First-principles data

r2SCAN gives Al<sub>3</sub>Sr<sub>2</sub>BaSi<sub>3</sub>H<sub>3</sub> in R3 (remark: doubtful: it includes the strain energy of another functional's geometry) an energy of mixing from SrAlSiH and BaAlSiH in the P3m1 structure of 3.495 meV/atom.
r2SCAN gives HgLa in R-3m a lattice constant a of 5.516 Å, a lattice constant c of 6.747 Å, a density of 9.513 g/cm³, a mean distance to the nearest neighbour of 3.373 Å and a mean distance from Hg to its 8 nearest neighbours of 3.376 Å.
GW (G0W0@PBE) predicts that rock-salt NaCl in Fm-3m (under biaxial strain of -0.75% in the (001) plane) has a calculated band gap of 8.13 eV. In experiments on unstrained NaCl (Fm-3m), the band gap is 9.0 eV (approximate, optical absorption).
PBEsol gives rock-salt PbSe in Fm-3m (remark: without LO-TO splitting) a top optical phonon of 50 cm⁻¹. When it is measured, the zone-centre TO phonon is 44 cm⁻¹ (300 K).